r2SCAN predicts that amorphous ZrB2 with one added Zr atom (largest interstitial voids as initial sites, relaxed, arithmetic mean over sites) (remark: not checked against measurements; a learned potential made the glass; the glass settled further at some sites) has a dissolution energy relative to bulk Zr of 0.58 eV.